DFT results

According to rev-vdW-DF2, CoH(tmeda)Cl adsorbed on Co(0001) (tmeda: tetramethylethylenediamine) (remark: some starts fell apart, so it may be short-lived) has a d$_{min}$(Co_ads-Co_surf) of 2.31 Å, a d(Cl_ads–Co_surf), shortest of 2.38 Å, a d(H_ads–Co_surf), shortest of 1.75 Å, a longest cobalt-nitrogen bond length in the adsorbate of 2.28 Å, a C-N bond length of the adsorbed species of 1.48 Å and a C–C bond distance in the adsorbate of 1.51 Å.